Calculated properties

PBEsol predicts that Sn9Pb3O16 (space group C222) has a volume of 17 Å³/atom.
r2SCAN predicts that the (112̄0) surface plane of Ge₄Si₃C (space group R3m) (9.4 Å slab) has a mean distance to the nearest neighbour of 2.212 Å, a distance between the film's outermost nuclei of 8.600 Å and a shortest distance between two atoms of 1.844 Å.
MACE-MPA-0 (machine-learned potential) predicts that a neutral As-on-In antisite (site 2 of 2) in In2Ga3AlAs6 (space group P1) (24-atom cell, from the pure elements) has a defect formation energy of 1.3 eV.
PBE predicts that a neutral indium vacancy in HInO₂ (space group Pmn2₁) (vs. pure elements, 32 atoms/cell) has a defect formation energy of 8.9 eV.